Computed values

| Formula | System | Functional | Remark | Atomic charge of Zn from Bader analysis [e] | Total Bader charge on the ligands [e] | Outward displacement of the Zn atom [angstrom] | Length of the shortest bond between Zn and a surface atom [angstrom] | Number of bonds still linking the Zn atom to the surface |
|---|---|---|---|---|---|---|---|---|
| adsorbate-free wurtzite ZnO(10-10) | top Zn atom (originally bonded to 3 O) carrying 2 Cl and 2 NH3 (the surface has 2 H on its O atoms), surface unit cell of 1.34 nm² | r2SCAN+rVV10 | a state may be metastable | 1.24 | -1.13 | 2.29 | 1.95 | 1 |